| formula | system | theory | remark | result |
|---|---|---|---|---|
| oxygen vacancy (V_O) in amorphous InGaZnO4 quenched at 3 K/ps | mean value over the sites | DFT-HSE06 | a learned potential made the glass; not checked against measurements | minimum single-hop barrier for vacancy migration, q = +2 0.68 eV |
| H interstitial in amorphous In-Ga-Zn-O (In:Ga:Zn = 1:2:1) | mean value over the sites | DFT-HSE06 | a learned potential made the glass; not checked against measurements | lowest single-hop barrier, charge +1, proton hopping to another O 0.79 eV |